Calculated properties

YThO2N (P3m1) / r²SCAN / V/N 14.9 A^3/atom
CoBO3 (Ama2) / HSE / calculated smallest valence-to-conduction band separation at the same k-point 2.72 eV
(111)-oriented half-Heusler MnIrSb surface / r²SCAN / surface energy 1.13 J m-2
YGeI (P-3m1) / r²SCAN / shear modulus G 7 GPa / tensile modulus 18 GPa